Computed values

Q: What does PBEsol give for tetragonal SrGaAlS4 in P4/nbm?
A: The Debye temperature ΘD from the average sound velocity is 315.6 K.